We ran optB86b-vdW on In<sub>2</sub>Pu [Cmmm] (remark: not the ground state) and found that its density of states N(E) averaged over approximately E<sub>F</sub> ± 0.4 eV is 2.428 states/eV per atom and its largest local magnetic moment (spin contribution) is 5.195 μB. We ran DFT (PBEsol) on Co<sub>3</sub>Mn<sub>2</sub>Si [P-3m1] and found that its average volume per atom is 10.9 Å3/atom. When PrCsS<sub>2</sub> [R-3m] (under 1 GPa pressure) is calculated with BEEF-vdW (remark: doubtful: the cells may be in different spin or electronic states, so their differences needn't come from the stated change), the density of states N(E) averaged over approximately E<sub>F</sub> ± 0.2 eV is 1.134 states/eV per atom, the mean Fermi speed is 0.640 10⁵ m/s and the largest local magnetic moment (spin contribution) is 1.971 μB. We ran rSCAN on rhombohedral nickel carbide and found that its density of states N(E) averaged over approximately E<sub>F</sub> ± 0.2 eV is 0.621 states/eV per atom. We ran TASK on TiMnSb<sub>2</sub> [P-3m1] and found that its magnetic moment per atom is 1.20 μB/atom. We ran DFT (PBEsol) on Li2CdGe [Fm-3m] and found that its density of states N(E) averaged over approximately E<sub>F</sub> ± 0.2 eV is 0.327 states/eV per atom, its mean Fermi speed is 8.798 10⁵ m/s, its Voigt–Reuss–Hill shear modulus is 20.64 GPa, its E<sub>VRH</sub> is 53.74 GPa, its C<sub>11</sub> is 52.13 GPa and its C<sub>12</sub> is 41.80 GPa. When GeGaPSe [P3m1] is calculated with BLYP+D3 (remark: without LO-TO splitting), the highest-frequency Γ mode without LO–TO splitting is 347 cm⁻¹. We ran DFT-LDA on Fe<sub>2</sub>CuSe<sub>4</sub> [C2/m] (remark: doubtful: it includes the strain energy of another functional's geometry) and found that its E<sub>f</sub> is -0.16 eV/atom.